Q: What does r2SCAN-L give for Ti<sub>2</sub>ScKO<sub>6</sub> (Imm2)?
A: The calculated band gap is 2.40 eV.

Q: What does PBEsol give for Al<sub>2</sub>GaScN<sub>4</sub> (P-42m) (ε_[001] = -1.5%, uniaxial)?
A: The volume is 11.6 Å³ per atom.